{"formula": "YNbN2S", "sg": "No. 187", "xc": "PBEsol", "lattice constant a [Å]": 3.637, "lattice constant c [Å]": 12.63, "density [g/cm³]": 5.553, "mean distance to the nearest neighbour [Å]": 2.181, "shortest distance between two atoms [Å]": 1.889}
{"formula": "NaLi2H3", "sg": "No. 164", "case": "potassium on the sodium site, site fraction 1/9", "xc": "PBEsol", "lattice constant a [Å]": 3.061, "lattice constant c [Å]": 7.525, "mean distance from the doped site to its 6 nearest neighbours [Å]": 2.449, "change in volume per atom [%]": 2.812}
{"formula": "LiAg2Ga", "sg": "Fm-3m", "case": "Hg substituting for Ga, 1 in 8", "xc": "PBEsol", "lattice constant a [Å]": 6.285, "mean distance from the doped site to its 8 nearest neighbours [Å]": 2.828, "change in volume per atom [%]": 1.788}
{"formula": "diamond cubic Si", "sg": "Fd-3m", "xc": "r2SCAN", "lattice constant a [Å]": 5.444, "observed": "a = 5.43 Å (diamond, 300 K)"}
{"formula": "vacancy-ordered double perovskite Cs2SnCl6", "xc": "PBE", "lattice constant a [Å]": 10.73, "density [g/cm³]": 3.206, "mean distance to the nearest neighbour [Å]": 2.772, "shortest distance between two atoms [Å]": 2.478, "observed": "a = 10.381 Å (cubic)"}
{"formula": "Ga3AlN4", "sg": "Pmc21", "xc": "PBE", "lattice constant a [Å]": 3.195, "lattice constant b [Å]": 11.06, "lattice constant c [Å]": 5.194, "density [g/cm³]": 5.285, "mean distance to the nearest neighbour [Å]": 1.934, "mean distance from Al to its 4 nearest neighbours [Å]": 1.910}
{"formula": "MnP-type FeP", "xc": "PBEsol", "lattice constant a [Å]": 5.099, "lattice constant b [Å]": 3.005, "lattice constant c [Å]": 5.709, "observed": "a = 5.79 Å (oP8, on the paper's own axes)"}
{"formula": "ordered Hf0.5Ti0.5NbO4", "sg": "No. 47", "xc": "PBEsol", "lattice constant a [Å]": 3.025, "lattice constant b [Å]": 6.768, "lattice constant c [Å]": 6.774, "density [g/cm³]": 6.467, "mean distance to the nearest neighbour [Å]": 2.007, "mean distance from Nb to its 6 nearest neighbours [Å]": 2.032}
{"formula": "Si3CGe2", "sg": "No. 8", "case": "boron on the carbon site (site 2 of 2), site fraction 1/6", "xc": "r2SCAN", "lattice constant a [Å]": 13.71, "lattice constant b [Å]": 3.568, "lattice constant c [Å]": 8.695, "mean distance from the doped site to its 4 nearest neighbours [Å]": 2.057, "change in volume per atom [%]": 0.696}
{"formula": "ordered In0.5Ga0.5N", "sg": "No. 31", "xc": "PBE", "lattice constant a [Å]": 3.387, "lattice constant b [Å]": 5.945, "lattice constant c [Å]": 5.479, "density [g/cm³]": 6.399, "mean distance to the nearest neighbour [Å]": 2.013, "mean distance from Ga to its 4 nearest neighbours [Å]": 2.002}
{"formula": "Cs2Ni3P2I2", "sg": "No. 42", "case": "copper on the nickel site (site 2 of 2), with 8.33% copper", "xc": "PBEsol", "lattice constant a [Å]": 6.303, "lattice constant b [Å]": 14.92, "lattice constant c [Å]": 10.97, "mean distance from the doped site to its 2 nearest neighbours [Å]": 2.276, "change in volume per atom [%]": 0.652}
{"formula": "MoTi3S8", "sg": "No. 65", "xc": "PBE", "lattice constant a [Å]": 8.315, "lattice constant b [Å]": 8.393, "lattice constant c [Å]": 6.696, "density [g/cm³]": 3.525, "mean distance to the nearest neighbour [Å]": 2.369, "mean distance from Mo to its 6 nearest neighbours [Å]": 2.405}